DFT results

Q: What does rev-vdW-DF2 give for acetylacetone (enol) adsorbed on bare Cu(110) (coverage 0.93 per nm², intact)?
A: The shortest bond from adsorbate C to surface Cu is 2.25 Å.